L21 Cu₂HfAl | Meep, on r2SCAN | wire-grid extinction ratio at 365 nm: 33.3 dB | wire-grid transmittance at 365 nm: 64 %